Calculated properties

LiScNb2Fe4P4 (space group Pmma, No. 51) by r2SCAN -> net spin moment 0.00 μB per atom
Ca2HfRuO6 (space group Cc, No. 9) by r2SCAN -> maximum local magnetic moment 1.15 μ_B, magnetic polarization J 0.19 T, energy change from FM to the most stable non-FM ordering 26 meV per magnetic atom
Cu3(AsO4)2 (space group P-1), double counting: following, bands: pbesol, kelvin: 600 by PBEsol+DMFT at 600 K with no U on the anions, paramagnetic -> largest PM-state long-lived site magnetic moment along one axis calculated with DMFT 0.81 μ_B, maximum instantaneous local moment along a single axis (DMFT) 0.92 μ_B
Th2HfTaSb2 (space group P-4m2, No. 115) by r2SCAN -> E_f -0.56 eV/atom
V2ZnSn2 (space group Pbcm, No. 57) by r2SCAN -> volume 18.0 Å³/atom
As3F (space group P-3, No. 147) by HSE06 -> calculated smallest direct gap 1.45 eV
LiCuIn2Te4 (space group I-4, No. 82) by r2SCAN+rVV10 -> calculated Eg 1.05 eV
Y11Sb5O28 (space group Pm, No. 6) by r2SCAN -> shear modulus of elasticity 86 GPa, Young's modulus 217 GPa
BaTaO3 (space group Pm-3m), (110) surface by PBEsol -> surface energy γ 1.46 J/m2
SrSnO (space group P4/nmm, No. 129) by r2SCAN -> calculated density 4.50 g/cm³, energy relative to competing phases 483 meV/atom, E_coh 4.13 eV/atom, density of states at the Fermi level 0.67 per eV per atom
CaBeO2 (space group I-42d, No. 122) by r2SCAN -> E_f -2.91 eV/atom
CuFe2GeC2O4F12 (space group Pmna, No. 53) by HSE06 -> calculated smallest direct gap 4.72 eV
V3MoO6 (space group R3, No. 146) by r2SCAN+U -> E_f -2.35 eV/atom
BaC2 (space group Cmce) by r2SCAN -> E_f -0.09 eV/atom [observed: BaC2 (I4/mmm): formation enthalpy -17.7 kcal/mol, or -0.256 eV/atom (298 K)]
Nb6VGe (space group Pm-3, No. 200) by r2SCAN -> E_f -0.19 eV/atom
MgPdCu (space group Amm2) by r2SCAN -> net spin moment 0.00 μB per atom